DFT results

At the HLE17 level, a free-standing 2D crystal of Hf1 S2 Se4 Sn2 (C2/m) (thickness of 2 layers) shows an ionization potential of 7.45 eV.
According to PBEsol, the In2 O7 Ti2(110) surface (C2/m) (thickness t = 5.2 Å) has an ionization potential of 7.11 eV.